compound	space group	system	functional	formation energy [eV]
Na₆Cl₅Br	No. 12	neutral point defect Br_Cl (site 1 of 3), 36-atom supercell, elemental reference states	SevenNet-l3i5 (machine-learned potential)	0.43